crystal & space group & case & functional & remark & result & expt. \\
\hline
marcasite-type ruthenium diantimonide & Pnnm & - & PET-OMat-S+D3(BJ) (machine-learned potential) & without LO-TO splitting & highest optical phonon frequency at Γ 254 cm^-1 & - \\
ZrWC & P3m1 & - & DFT-r2SCAN & without LO-TO splitting & highest optical phonon frequency at Γ 614 cm^-1 & - \\
SnSe & Fm-3m & on the lattice of GeSe & DFT-PBEsol & - & calculated bandgap 0.00 eV & unstrained SnSe (orthorhombic, Pnma): band gap = 0.9 eV \\
beta-AgLi & Pm-3m & - & PET-OMat-S (machine-learned potential) & - & bulk modulus B0 39 GPa & - \\
zirconium(III) nitride & Fm-3m & at the lattice parameters of TiN & MACE-MPA-0 (machine-learned potential) & without LO-TO splitting & highest optical phonon frequency at Γ 621 cm^-1 & - \\
iron platinum antimonide (FePtSb) & P-62m & under an applied pressure of 2 GPa & MACE-MPA-0 (machine-learned potential) & - & volume per atom 16.9 Å³/atom & - \\
CdZnSn4O10 & Amm2 & - & DFT-r2SCAN & - & electron band mass 0.23 m_0 & - \\
TaVSn2S6TeSe & P3m1 & - & rVV10 & - & lattice parameter a 3.627 Å; c 24.38 Å; crystal density 5.189 g/cm3; average distance from each atom to its closest neighbor 2.569 Å; min. S–1NN distance 2.375 Å; d_max from S to its first coordination shell 2.596 Å & - \\
WSeTe & P-6m2 & - & rev-vdW-DF2 & - & calculated lowest direct bandgap 0.566 eV & - \\
cobalt platinum germanide (Co2PtGe) & Fm-3m & - & SevenNet-l3i5 (machine-learned potential) & - & min. optical phonon freq. at Γ (imag. as negative) 123.9 cm^-1 & - \\
strontium copper thallium oxide (Sr2CuTl2O6) & Cmce & - & MACE-MPA-0 (machine-learned potential) & - & ΔEf -1.60 eV per atom & - \\
GeSe & - & sheet, +2% biaxial strain in its plane & PW91 & - & ΔE vs. the undeformed cell 5.298 meV per atom; average in-plane stress (tensile positive) 0.918 N/m & - \\
beta-Y2Si2O7 & C2/m & - & GW (G₀W₀@PBE) & - & calculated lowest direct bandgap 6.874 eV & - \\
Ti5C2N3 & I4/mmm & - & GFN1-xTB (tight binding) & - & volume per atom 9.5 Å³/atom & - \\
rock salt indium mononitride & - & - & RPBE & doubtful & N(E) within ~0.2 eV of EF 0.025 states/eV per atom & - \\
barium titanium tin oxide (Ba2TiSnO6) & P4/mmm & under biaxial strain of -2.25% in the (001) plane & DFT-PBEsol & - & lattice parameter a 5.588 Å; c 4.127 Å; crystal density 6.923 g/cm3; average distance from each atom to its closest neighbor 2.135 Å; min. Ti–1NN distance 1.921 Å; d_max from Ti to its first coordination shell 2.064 Å & - \\